compound	space group	case	method	remark	result
4H-SiC	P63mc	W on Si's site, 4H polytype, quasi-cubic (k) Si site, neutral, 2 unpaired electrons, 1e20 defects/cm³	HSE06 (partly with r²SCAN force constants) + T-matrix and Boltzmann transport	the same calculation in r2SCAN missed its lab check; leaves out scattering by the defect's spin or reorientation; from a small supercell, whose images affect the defect strongly	average defect scattering rate of 2 THz phonons from the force-constant difference alone 0.23 ns⁻¹; average defect scattering rate of 3 THz phonons from the force-constant difference alone 1.4 ns⁻¹; average defect scattering rate of 4 THz phonons from the force-constant difference alone 7.2 ns⁻¹; average defect scattering rate of 6 THz phonons from the force-constant difference alone 120 ns⁻¹; average defect scattering rate of 8 THz phonons from the force-constant difference alone 120 ns⁻¹; average defect scattering rate of 12 THz phonons from the force-constant difference alone 49 ns⁻¹
cubic diamond (C)	-	Zr at a substitutional site, neutral charge state, defect density 1×10²⁰ cm⁻³	HSE06 (partly with r²SCAN force constants) + T-matrix and Boltzmann transport	the same calculation in r2SCAN missed its lab check; from a small supercell, whose images affect the defect strongly	average defect scattering rate of 4 THz phonons from the force-constant difference alone 0.46 ns⁻¹; average defect scattering rate of 6 THz phonons from the force-constant difference alone 2.5 ns⁻¹; average defect scattering rate of 8 THz phonons from the force-constant difference alone 9.1 ns⁻¹; average defect scattering rate of 12 THz phonons from the force-constant difference alone 130 ns⁻¹; average defect scattering rate of 16 THz phonons from the force-constant difference alone 200 ns⁻¹; average defect scattering rate of 24 THz phonons from the force-constant difference alone 140 ns⁻¹
zinc-blende GaAs	F-43m	Li on Ga's site, charge -2, no free-carrier scattering, 1e20 defects/cm³	PBEsol (partly with r²SCAN force constants) + T-matrix and Boltzmann transport	the same calculation in r2SCAN missed its lab check on dopants that give free carriers; the defect's scattering is probably a little low; the change in the bonds probably reaches beyond the atoms calculated; from a small supercell, whose images affect the defect strongly	average defect scattering rate of 0.5 THz phonons from the force-constant difference alone 0.085 ns⁻¹; average defect scattering rate of 1 THz phonons from the force-constant difference alone 2.3 ns⁻¹; average defect scattering rate of 1.5 THz phonons from the force-constant difference alone 72 ns⁻¹; average defect scattering rate of 2 THz phonons from the force-constant difference alone 68 ns⁻¹; average defect scattering rate of 3 THz phonons from the force-constant difference alone 51 ns⁻¹; average defect scattering rate of 4 THz phonons from the force-constant difference alone 63 ns⁻¹
AlN	-	Ti-on-Al substitution, +1 charge state, 1 × 10²⁰ defects per cm³, excluding phonon scattering by free carriers	PBEsol (partly with r²SCAN force constants) + T-matrix and Boltzmann transport	the same calculation in r2SCAN missed its lab check on dopants that give free carriers; the defect's scattering is probably a little low	average defect scattering rate of 2 THz phonons from the force-constant difference alone 0.18 ns⁻¹; average defect scattering rate of 3 THz phonons from the force-constant difference alone 0.86 ns⁻¹; average defect scattering rate of 4 THz phonons from the force-constant difference alone 2.5 ns⁻¹; average defect scattering rate of 6 THz phonons from the force-constant difference alone 13 ns⁻¹; average defect scattering rate of 8 THz phonons from the force-constant difference alone 19 ns⁻¹; average defect scattering rate of 12 THz phonons from the force-constant difference alone 18 ns⁻¹
Si	-	Mg interstitial defect, +2 charge state, 1 × 10²⁰ defects per cm³, excluding phonon scattering by free carriers	HSE06 (partly with r²SCAN force constants) + T-matrix and Boltzmann transport	the same calculation in r2SCAN missed its lab check on dopants that give free carriers	average defect scattering rate of 1 THz phonons from the force-constant difference alone 0.011 ns⁻¹; average defect scattering rate of 1.5 THz phonons from the force-constant difference alone 0.064 ns⁻¹; average defect scattering rate of 2 THz phonons from the force-constant difference alone 0.24 ns⁻¹; average defect scattering rate of 3 THz phonons from the force-constant difference alone 2.5 ns⁻¹; average defect scattering rate of 4 THz phonons from the force-constant difference alone 32 ns⁻¹; average defect scattering rate of 6 THz phonons from the force-constant difference alone 96 ns⁻¹
ZnInGaO4	R3m	S on O's site, ordered model, (1 Ga + 3 Zn)-coordinated O site, neutral, 1e20 defects/cm³	PBEsol (partly with r²SCAN force constants) + T-matrix and Boltzmann transport	the same calculation in r2SCAN missed its lab check; the real, disordered material conducts heat much less well	average defect scattering rate of 0.5 THz phonons from the force-constant difference alone 0.0054 ns⁻¹; average defect scattering rate of 1 THz phonons from the force-constant difference alone 0.10 ns⁻¹; average defect scattering rate of 1.5 THz phonons from the force-constant difference alone 0.80 ns⁻¹; average defect scattering rate of 2 THz phonons from the force-constant difference alone 7.0 ns⁻¹; average defect scattering rate of 3 THz phonons from the force-constant difference alone 47 ns⁻¹; average defect scattering rate of 4 THz phonons from the force-constant difference alone 39 ns⁻¹
c-BN	-	P-on-B substitution, +2 charge state, 1 × 10²⁰ defects per cm³, excluding phonon scattering by free carriers	HSE06 (partly with r²SCAN force constants) + T-matrix and Boltzmann transport	the same calculation in r2SCAN missed its lab check on dopants that give free carriers; the defect's scattering is probably a little low	average defect scattering rate of 3 THz phonons from the force-constant difference alone 0.010 ns⁻¹; average defect scattering rate of 4 THz phonons from the force-constant difference alone 0.036 ns⁻¹; average defect scattering rate of 6 THz phonons from the force-constant difference alone 0.21 ns⁻¹; average defect scattering rate of 8 THz phonons from the force-constant difference alone 0.72 ns⁻¹; average defect scattering rate of 12 THz phonons from the force-constant difference alone 3.2 ns⁻¹; average defect scattering rate of 16 THz phonons from the force-constant difference alone 14 ns⁻¹
cubic BAs	-	F-on-As substitution, charge state +1, 1 unpaired electron, off-center F, free-carrier scattering neglected, defect concentration 1×10²⁰ cm⁻³	r²SCAN + T-matrix and Boltzmann transport	this method missed its lab check on dopants that give free carriers; leaves out scattering by the defect's spin or reorientation	average defect scattering rate of 1.5 THz phonons from the force-constant difference alone 2.8 ns⁻¹; average defect scattering rate of 2 THz phonons from the force-constant difference alone 180 ns⁻¹; average defect scattering rate of 3 THz phonons from the force-constant difference alone 37 ns⁻¹; average defect scattering rate of 4 THz phonons from the force-constant difference alone 120 ns⁻¹; average defect scattering rate of 6 THz phonons from the force-constant difference alone 90 ns⁻¹; average defect scattering rate of 8 THz phonons from the force-constant difference alone 91 ns⁻¹
GaN	-	Zn-on-Ga substitution, -1 charge state, 1 × 10²⁰ defects per cm³, excluding phonon scattering by free carriers	r²SCAN + T-matrix and Boltzmann transport	this method missed its lab check on dopants that give free carriers; the defect's scattering is probably a little low	average defect scattering rate of 1 THz phonons from the force-constant difference alone 0.012 ns⁻¹; average defect scattering rate of 1.5 THz phonons from the force-constant difference alone 0.063 ns⁻¹; average defect scattering rate of 2 THz phonons from the force-constant difference alone 0.21 ns⁻¹; average defect scattering rate of 3 THz phonons from the force-constant difference alone 1.5 ns⁻¹; average defect scattering rate of 4 THz phonons from the force-constant difference alone 17 ns⁻¹; average defect scattering rate of 6 THz phonons from the force-constant difference alone 28 ns⁻¹
InP	-	N-on-P substitution, neutral charge state, defect density 1×10²⁰ cm⁻³	r²SCAN + T-matrix and Boltzmann transport	this method missed its lab check	average defect scattering rate of 0.5 THz phonons from the force-constant difference alone 0.0052 ns⁻¹; average defect scattering rate of 1 THz phonons from the force-constant difference alone 0.22 ns⁻¹; average defect scattering rate of 1.5 THz phonons from the force-constant difference alone 3.6 ns⁻¹; average defect scattering rate of 2 THz phonons from the force-constant difference alone 29 ns⁻¹; average defect scattering rate of 3 THz phonons from the force-constant difference alone 89 ns⁻¹
Ge	-	Rh at a substitutional site, -1 charge state, 1 × 10²⁰ defects per cm³, excluding phonon scattering by free carriers	PBEsol (partly with r²SCAN force constants) + T-matrix and Boltzmann transport	the same calculation in r2SCAN missed its lab check on dopants that give free carriers; rough, as its electronic state depends on the k-points; the host's gap nearly or wholly closes in this functional; the force constants are rough; sensitive to a small gap between the defect's levels	average defect scattering rate of 0.5 THz phonons from the force-constant difference alone 5.4 ns⁻¹; average defect scattering rate of 1 THz phonons from the force-constant difference alone 110 ns⁻¹; average defect scattering rate of 1.5 THz phonons from the force-constant difference alone 29 ns⁻¹; average defect scattering rate of 2 THz phonons from the force-constant difference alone 63 ns⁻¹; average defect scattering rate of 3 THz phonons from the force-constant difference alone 63 ns⁻¹; average defect scattering rate of 4 THz phonons from the force-constant difference alone 9.8 ns⁻¹
bixbyite In2O3	-	Sc-on-In substitution, indium site of C2 point symmetry, uncharged, [defect] = 1 × 10²⁶ m⁻³	r²SCAN + T-matrix and Boltzmann transport	this method missed its lab check	average defect scattering rate of 0.5 THz phonons from the force-constant difference alone 0.00038 ns⁻¹; average defect scattering rate of 1 THz phonons from the force-constant difference alone 0.0093 ns⁻¹; average defect scattering rate of 1.5 THz phonons from the force-constant difference alone 0.063 ns⁻¹; average defect scattering rate of 2 THz phonons from the force-constant difference alone 0.27 ns⁻¹; average defect scattering rate of 3 THz phonons from the force-constant difference alone 1.6 ns⁻¹; average defect scattering rate of 4 THz phonons from the force-constant difference alone 2.8 ns⁻¹
InAs	-	Al-on-In substitution, neutral charge state, defect density 1×10²⁰ cm⁻³	HSE06 (partly with r²SCAN force constants) + T-matrix and Boltzmann transport	the same calculation in r2SCAN missed its lab check	average defect scattering rate of 0.5 THz phonons from the force-constant difference alone 0.0082 ns⁻¹; average defect scattering rate of 1 THz phonons from the force-constant difference alone 0.26 ns⁻¹; average defect scattering rate of 1.5 THz phonons from the force-constant difference alone 5.2 ns⁻¹; average defect scattering rate of 2 THz phonons from the force-constant difference alone 27 ns⁻¹
MgO	-	Sn-on-Mg substitution, +2 charge state, 1 × 10²⁰ defects per cm³, excluding phonon scattering by free carriers	r²SCAN + T-matrix and Boltzmann transport	this method missed its lab check on dopants that give free carriers; the defect's scattering is probably a little low	average defect scattering rate of 2 THz phonons from the force-constant difference alone 0.057 ns⁻¹; average defect scattering rate of 3 THz phonons from the force-constant difference alone 0.38 ns⁻¹; average defect scattering rate of 4 THz phonons from the force-constant difference alone 1.2 ns⁻¹; average defect scattering rate of 6 THz phonons from the force-constant difference alone 6.5 ns⁻¹; average defect scattering rate of 8 THz phonons from the force-constant difference alone 56 ns⁻¹; average defect scattering rate of 12 THz phonons from the force-constant difference alone 190 ns⁻¹